Crystal  Method  Result
homoepitaxial Ag(100) film grown at 255 K and 0.5 ML/s  PBE  on-terrace diffusion activation energy Ea 0.434 eV; migration barrier over a descending step 0.500 eV
homoepitaxial Rh(100) film grown at 490 K and 0.03 ML/s  PBE  on-terrace diffusion activation energy Ea 0.912 eV; migration barrier over a descending step 1.21 eV
Pd on Pd(100) at +2% strain, at 480 K and 0.1 ML/s  VASP (PBE)  on-terrace diffusion activation energy Ea 0.761 eV; log10 of the island density in cm⁻² 12.26; share of the seed surface remaining bare after 1 ML of growth 22.5 %; atoms exchanged into the seed 0.0 %
Au on Pd(100) at +2% strain, at 300 K and 0.01 ML/s  PBE  on-terrace diffusion activation energy Ea 0.633 eV; migration barrier over a descending step 0.529 eV
Cu on Rh(100), at 440 K and 0.2 ML/s  VASP (PBE)  on-terrace diffusion activation energy Ea 0.561 eV; log10 of the island density in cm⁻² 11.99; share of the seed surface remaining bare after 1 ML of growth 8.55 %; atoms exchanged into the seed 0.0 %